[HSE] 4H-silicon carbide, B substitutional on C neighboring a B substitutional on C, 4H polytype, charge -1, spin 1/2, on the quasi-cubic site of C and the quasi-cubic site of C, about Cs symmetry, nucleus: Si with 3 C at 1.89 to 1.91 Å and 1 B at 1.92 Å, 1.92 Å from the atom with the most spin, mean of 2 alike (remark: the isotropic part lacks core polarization): isotropic part of the ²⁹Si hyperfine tensor = 14.8 MHz, silicon-29 dipolar hyperfine coupling constant (A∥ − A_iso)/2 = 0.39 MHz